r²SCAN+U run on FeSiP3O11 [R-3c] finished: per-axis rms displacement of Fe atoms from equilibrium at 298 K = 0.074 Å, per-axis rms displacement of Si atoms from equilibrium at 298 K = 0.073 Å, per-axis rms displacement of P atoms from equilibrium at 298 K = 0.073 Å, per-axis rms displacement of O atoms from equilibrium at 298 K = 0.098 Å
r²SCAN+rVV10 run on BaPtTe [P63/mmc] finished: per-axis rms displacement of Ba atoms from equilibrium at 298 K = 0.102 Å, per-axis rms displacement of Pt atoms from equilibrium at 298 K = 0.107 Å, per-axis rms displacement of Te atoms from equilibrium at 298 K = 0.096 Å